HfTi₂PdNi₃P₄ (Pm) by DFT-r2SCAN -> shortest Ni–neighbor distance in the first coordination shell 2.226 Å, longest Ni bond length in the first coordination shell 2.887 Å
Fe3CuN (Pm-3m) by DFT (LDA) -> magnetic moment 0.77 μ_B/atom
TaPt2 (Fd-3m) by PBEsol+SOC -> theoretical E_gap 0.00 eV
Hf₄Ni₄BiSb₃ (Amm2) by PBEsol+DMFT -> maximum PM-phase persistent d-shell moment 0.053 μ_B, largest instantaneous d-shell moment m_inst 1.035 μ_B, effective mass enhancement 1.069
CuSbF₆ (P3̄1c) by MS0 (remark: doubtful: it includes the strain energy of another functional's geometry) -> total-energy difference E − E_P3m1 6.96 meV per atom
MgSn₂As₂ (R3̄m) by DFT-PBEsol -> heat of formation -0.25 eV per atom
Hf₂ZrGeSe₈ (Cmmm) by DFT (LDA) -> density of states within about 0.4 eV of the Fermi energy 0.446 states/eV per atom
FeCu₂Co₂Pt₄ (Cm) by BEEF-vdW -> density of states within about 0.2 eV of the Fermi energy 0.887 states/eV per atom, spin polarisation of the electronic states near the Fermi level -60.68 %, maximum spin magnetic moment on a single atom 2.963 μ_B
WAlO4 (C2/m), +2% biaxial strain in the (100) plane by r2SCAN-L (remark: doubtful) -> average electron effective mass 2.46 m_e
LiNbIrTl (F4̄3m), same cell size and shape as LiNbIrAl by HSE12 -> theoretical E_gap 1.71 eV
Ag₄WO₅ (I4/m), +2% biaxial strain parallel to (001) by DFT-r2SCAN -> unit-cell parameter a 8.676 Å, c-axis length 3.791 Å, density 8.093 g/cm3, mean distance to the closest neighbouring atom 2.079 Å, shortest O–neighbor distance in the first coordination shell 1.895 Å, longest O bond length in the first coordination shell 1.935 Å
GaAsAl4N2P4 (Cm) by PET-OMAD-S (machine-learned potential) -> K0 88 GPa
CoNi₄Cu₃ (Cmmm) by DFT-HSE06 (remark: doubtful: it relaxed to a cell whose proportions differ from the given one's by over 8%) -> heat of formation -0.03 eV per atom
TaMoW₂Co₈ (P3m1) by DFT-r2SCAN -> stiffness matrix element C44 114.2 GPa, ν_VRH 0.292, longitudinal sound speed in the polycrystalline material 6.138 km/s, vt (polycrystal) 3.329 km/s, θD from elastic constants 485.0 K
Sc₂InSe (P6₃/mmc) by DFT-r2SCAN -> heat of formation -1.15 eV per atom
ScPd₂Ni (P4/mmm), spins antiparallel between neighbouring (110) planes by DFT-r2SCAN -> density of states within about 0.4 eV of the Fermi energy 0.850 states/eV per atom, maximum spin magnetic moment on a single atom 0.001 μ_B